Formula	Case	Functional	Remark	Activation barrier relative to the adsorbed reactant [eV]
the reaction Ru(C2H5)Cl3* → Ru(C2H4)Cl3* + H* on Ru(0001)	-	r²SCAN+rVV10//rev-vdW-DF2	the same calculation in rev-vdW-DF2 missed its lab check	0.62
surface reaction SiH4_ads → SiH3_ads + H_ads on Mo(110) with 6.2 × 10¹⁴ cm⁻² of preadsorbed Br	1.12 nm² cell	RPBE//rev-vdW-DF2	an adsorbed state may be short-lived; it may split as it lands	0.08
dissociation of adsorbed CH3CH2C into adsorbed CH3CHC and H on Rh(211)	-	rev-vdW-DF2	this method missed its lab check	0.59